First-principles data

With r2SCAN+rVV10 + transition-state theory with a kT/h prefactor, we obtain for an O vacancy near the interface of SiO2 on Si0.5Ge0.5(001) strained to Si (5.7 Å into the amorphous SiO2 from interface 1, total charge 0, reaction: Si-Si + H2 → Si-H + H-Si) (remark: one path at one site in one model; the reactants have a lower arrangement; not checked against measurements) a log10(k_f/s⁻¹) with zero-point energy correction at 125 °C of -7.9 and a log10(k_f/s⁻¹) with zero-point energy correction at 400 °C of 0.8. With r2SCAN + transition-state theory with a kT/h prefactor, we obtain for O-vacancy defect near the interface of an amorphous HfO2 film on amorphous SiO2 (model #2) (2.6 Å into the amorphous HfO2 from interface 1, total charge 0, reaction: the O vacancy + H2 → 2 H on its cations) (remark: one path at one site in one model; not checked against measurements) a log10(k_f/s⁻¹) with zero-point energy correction at 125 °C of 5.8 and a log10(k_f/s⁻¹) with zero-point energy correction at 400 °C of 9.0. With HISS + transition-state theory with a kT/h prefactor, we obtain for an As dangling bond (backed by two Ga and one Al) near the interface of Al2O3 on As-terminated GaAs(001) (1.0 Å into the GaAs from interface 2, the lower As-terminated (001) face of GaAs against Al2O3, total charge -1, reaction: As-H + H in a bond of the channel → bare As + H2) (remark: one path at one site in one model; a route with other bond changes is lower; the bonds that change differ from those named; not checked against measurements) a log10(k_f/s⁻¹) with zero-point energy correction at 125 °C of -1.9, a log10(k_f/s⁻¹) with zero-point energy correction at 400 °C of 4.4, a log10 of the ZPE-corrected reverse rate constant in s⁻¹ at 125 °C of -2.1 and a log10 of the ZPE-corrected reverse rate constant in s⁻¹ at 400 °C of 4.3. With r2SCAN+rVV10 + transition-state theory with a kT/h prefactor, we obtain for a Si dangling bond (backed by two Si and one Ge, a model of the Pb1 centre) near the interface of SiO2 on pseudomorphic Si0.75Ge0.25(001) with the in-plane lattice constant of Si (1.0 Å into the Si0.75Ge0.25 from interface 1, total charge 0, reaction: Si-Cl + H2O → Si-OH + HCl) (remark: one path at one site in one model; an end point may not be fully relaxed; not checked against measurements) a log10(k_f/s⁻¹) with zero-point energy correction at 125 °C of -1.5, a log10(k_f/s⁻¹) with zero-point energy correction at 400 °C of 4.6, a log10 of the ZPE-corrected reverse rate constant in s⁻¹ at 125 °C of 3.3 and a log10 of the ZPE-corrected reverse rate constant in s⁻¹ at 400 °C of 7.5. Calculations on a regular Si-O bond near the interface of amorphous Al2O3 on amorphous SiO2 (0.4 Å into the amorphous Al2O3 from interface 1, total charge 0, reaction: Si-O + H2O → Si-OH + H-O) with r2SCAN+rVV10 + transition-state theory with a kT/h prefactor (remark: one path at one site in one model; not checked against measurements) yield a log10(k_f/s⁻¹) with zero-point energy correction at 125 °C of -20.2, a log10(k_f/s⁻¹) with zero-point energy correction at 400 °C of -6.5, a log10 of the ZPE-corrected reverse rate constant in s⁻¹ at 125 °C of -10.4 and a log10 of the ZPE-corrected reverse rate constant in s⁻¹ at 400 °C of -0.6. Calculations on a singly coordinated O bonded to one Si near the a-SiO2/monolayer MoS2 interface (2.4 Å into the amorphous SiO2 from interface 2, total charge 0, reaction: O-H → bare O + H on a nearby anion) with r2SCAN+rVV10 + transition-state theory with a kT/h prefactor (remark: one path at one site in one model; not checked against measurements) yield a log10(k_f/s⁻¹) with zero-point energy correction at 125 °C of -16.6, a log10(k_f/s⁻¹) with zero-point energy correction at 400 °C of -4.3, a log10 of the ZPE-corrected reverse rate constant in s⁻¹ at 125 °C of 10.7 and a log10 of the ZPE-corrected reverse rate constant in s⁻¹ at 400 °C of 11.8. With r2SCAN + transition-state theory with a kT/h prefactor, we obtain for an O vacancy near the Al2O3/In-terminated InAs(001) interface (0.4 Å into the amorphous Al2O3 from interface 1, the upper cation-terminated (001) face of InAs against Al2O3, total charge +1, reaction: H in the O vacancy → the vacancy + H on a nearby anion) (remark: one path at one site in one model; an end point may not be fully relaxed; may include a change elsewhere in the stack; not checked against measurements) a log10(k_f/s⁻¹) with zero-point energy correction at 125 °C of -8.2, a log10(k_f/s⁻¹) with zero-point energy correction at 400 °C of 0.7, a log10 of the ZPE-corrected reverse rate constant in s⁻¹ at 125 °C of 3.0 and a log10 of the ZPE-corrected reverse rate constant in s⁻¹ at 400 °C of 7.3. With HSE06 + transition-state theory with a kT/h prefactor, we obtain for a single oxygen vacancy near the interface between (100)-oriented orthorhombic Hf0.5Zr0.5O2 and the amorphous SiO2 beneath it (0.6 Å into the amorphous SiO2 from interface 1, total charge +2, reaction: H in the O vacancy + H on a nearby anion → the vacancy + H2) (remark: one path at one site in one model; more than one step, with one saddle converged; not checked against measurements) a log10(k_f/s⁻¹) with zero-point energy correction at 125 °C of -13.4 and a log10(k_f/s⁻¹) with zero-point energy correction at 400 °C of -2.4. Calculations on a non-defective Si-O bond near the SiO2-on-GaN(1-100) interface (1.3 Å into the amorphous SiO2 from interface 1, total charge 0, reaction: Si-O + HF → Si-F + H-O) with HSE06 + transition-state theory with a kT/h prefactor (remark: one path at one site in one model; an end point may not be fully relaxed; not checked against measurements) yield a log10(k_f/s⁻¹) with zero-point energy correction at 125 °C of -8.0, a log10(k_f/s⁻¹) with zero-point energy correction at 400 °C of 0.8, a log10 of the ZPE-corrected reverse rate constant in s⁻¹ at 125 °C of 4.5 and a log10 of the ZPE-corrected reverse rate constant in s⁻¹ at 400 °C of 8.2. Calculations on an O vacancy close to the interface of polar 4H-SiC surfaces with nitrided SiO2 (0.6 Å into the amorphous SiO2 from interface 2, the C face, (000-1), of 4H-SiC against nitrided SiO2, total charge +1, reaction: among the atoms of Si-H-C, a step that breaks C-H and forms C-Si and O-H) with HSE06 + transition-state theory with a kT/h prefactor (remark: one path at one site in one model; a more direct path may be much lower; not checked against measurements) yield a log10(k_f/s⁻¹) with zero-point energy correction at 125 °C of -2.2 and a log10(k_f/s⁻¹) with zero-point energy correction at 400 °C of 4.2. With r2SCAN + transition-state theory with a kT/h prefactor, we obtain for an O vacancy near the interface of Al2SiO5 on GaN(0001) (0.8 Å into the amorphous Al2SiO5 from interface 1, the Ga face, (0001), of GaN against Al2SiO5, total charge 0, reaction: the O vacancy + H2 → 2 H on its cations) (remark: one path at one site in one model; the reactants have a lower arrangement; not checked against measurements) a log10(k_f/s⁻¹) with zero-point energy correction at 125 °C of 9.1 and a log10(k_f/s⁻¹) with zero-point energy correction at 400 °C of 10.9. With HISS + transition-state theory with a kT/h prefactor, we obtain for an N dangling bond (backed by two Ga and one Al) near the interface of SiO2 on the polar faces of Al0.25Ga0.75N (0.8 Å into the Al0.25Ga0.75N from interface 2, the N face, (000-1), of Al0.25Ga0.75N against SiO2, total charge 0, reaction: N-H + H′2 → N-H′ + HH′) (remark: one path at one site in one model; not checked against measurements) a log10(k_f/s⁻¹) with zero-point energy correction at 125 °C of -17.4, a log10(k_f/s⁻¹) with zero-point energy correction at 400 °C of -4.8, a log10 of the ZPE-corrected reverse rate constant in s⁻¹ at 125 °C of -17.4 and a log10 of the ZPE-corrected reverse rate constant in s⁻¹ at 400 °C of -4.8.